## c-elemental silicon, H–Se complex (H(i)–Se(Si)), charge 0, spin 1/2, about C3v symmetry, nucleus: Si with 3 Si at 2.34 to 2.35 Å and 1 Se at 2.45 Å, with the most spin, mean of 3 alike
r2SCAN on HSE06 geometries results
remark: the cell is far too small for this state; the isotropic part lacks core polarization
²⁹Si Fermi contact term: -27.2 MHz
²⁹Si dipolar hyperfine coupling T (A∥ = a_iso + 2T): -8.29 MHz

## 4H-carborundum, Si–Si complex (SiC–SiC), 4H polytype, charge +1, spin 1/2, on the hexagonal site of C and the hexagonal site of C, about Cs symmetry, nucleus: Si with 4 C at 1.86 to 1.89 Å, 3.75 Å from the atom with the most spin, mean of 2 alike
DD-PBE0 on HSE06 geometries results
remark: the isotropic part lacks core polarization
²⁹Si Fermi contact term: -2.88 MHz
²⁹Si dipolar hyperfine coupling T (A∥ = a_iso + 2T): -0.73 MHz